Calculated properties

Compound, System, Theory, Remark, Transition level above valence band of bixbyite In2O3 (+7/+5) [eV], Transition level above valence band of bixbyite In2O3 (+5/+3) [eV]
near-interface C_O after H addition in a stack of amorphous Al2O3 on (001)-oriented bixbyite In2O3, "6.2 Å from interface 1, on the bixbyite In2O3 side", HISS, one site in one model; the passivant doesn't stay bonded at the defect; includes a wider rearrangement of the stack; an unsure charge correction; its depth differs with its charge; the same calculation in HSE06 missed its lab check, 2.51, 2.57